Q: What does SevenNet-0 (machine-learned potential) give for MgZnGe2O6 in R3, No. 146 ((0001) in-plane biaxial strain of +4.5%)?
A: The atomic volume is 10.8 Å3/atom.

Q: What does r²SCAN give for SbTiNbO6 in P-1, No. 2 ((001) in-plane biaxial strain of -1%)?
A: The atomic volume is 12.1 Å3/atom.

Task: estimate the PBE result for the scandium copper tin nitride Sc2CuSnN4 in P-6m2, No. 187.
Answer: atomic volume 13.6 Å3/atom

Q: What does PBE give for the magnesium bismuth oxide MgBi2O5 in Cmcm, No. 63 (9 GPa)?
A: The atomic volume is 15.2 Å3/atom.

Q: What does PBE give for InHgAsS3 in Cc, No. 9 ((001) in-plane biaxial strain of -0.75%)?
A: The atomic volume is 26.4 Å3/atom.

Q: What does MACE-MPA-0 (machine-learned potential) give for FeCoNi2 intermetallic in Pmma, No. 51 ((001) in-plane biaxial strain of -1.6%)?
A: The atomic volume is 11.0 Å3/atom.

Q: What does r²SCAN give for the cadmium mercury zinc sulfide CdHg2Zn2S5 in Imm2, No. 44?
A: The atomic volume is 23.1 Å3/atom.

Q: What does PET-OMAD-S (machine-learned potential) give for HfSi3O8 in C2 (+1.6% uniaxial strain along [001])?
A: The atomic volume is 18.3 Å3/atom.